DFT results

| compound | space group | theory | result |
|---|---|---|---|
| tetragonal Co3 Ni1 Pt4 | I4/mmm | r2SCAN+rVV10 | mean density of states in a window of roughly ±0.4 eV centred on EF 0.813 states/eV per atom; spin polarization near the Fermi level -61.20 %; highest spin magnetic moment among all atomic sites 2.190 μB |
| tetragonal Cr1 V3 | P4/mmm | r²SCAN | mean density of states in a window of roughly ±0.4 eV centred on EF 1.340 states/eV per atom |
| monoclinic ordered Ga0.5Al1.5NAs | Pm | r2SCAN+SOC | mean density of states in a window of roughly ±0.4 eV centred on EF 0.031 states/eV per atom |
| hexagonal Ir1 Mg4 Rh1 Sn2 | P-6m2 | GGA-PBEsol | mean density of states in a window of roughly ±0.4 eV centred on EF 0.390 states/eV per atom |